DFT results

DFT-r2SCAN gives Sc2WRh5B2 [P4/mbm] an abs. cross section per particle volume (small sphere in water, 400–700 nm) of 10 μm²/μm³ and an abs. cross section per particle volume (small sphere in water, 700–1350 nm) of 5.3 μm²/μm³.